Simulation summary

Task: estimate the PBEsol ΔSCF on r2SCAN+rVV10 geometries result for a surface Zr atom (bonded to 7 O; 1.6 Å below the adsorbate-free surface's top heavy atom) beside reacted H2O2 (split into HO2 (on Zr) and H (on O)) on hydroxylated monoclinic ZrO2 (-111) facet with 4.5 μ-OH groups per nm² (adsorbed at an areal density of 0.75/nm²) (remark: its lab check passed, but had no case like this; other products may be lower; less sure for a transition metal in a compound).
Answer: Zr 3d5/2 chemical shift referenced to the substrate's own Zr 3d5/2 line -0.17 eV